BaMn2Ru4O11 [C2/c]; r2SCAN; net magnetic moment μ 0.11 μ_B/atom
Zn2Ni(BC4N4)3(CN)4 [P3m1]; r2SCAN+rVV10; net magnetic moment μ 0.00 μ_B/atom
HfPd6Sn [P4/mmm]; r2SCAN; net magnetic moment μ 0.00 μ_B/atom
CaMgO2 [Pmmn]; r2SCAN; net magnetic moment μ 0.00 μ_B/atom
NaZr3Te6 [P-31m]; optB86b-vdW; net magnetic moment μ 0.00 μ_B/atom
CaP3 [C2/m]; r2SCAN+rVV10; net magnetic moment μ 0.00 μ_B/atom
ZrNiBC [P4/nmm]; r2SCAN; net magnetic moment μ 0.00 μ_B/atom
Mo2O4(P2O7) [Pnma]; r2SCAN; net magnetic moment μ 0.00 μ_B/atom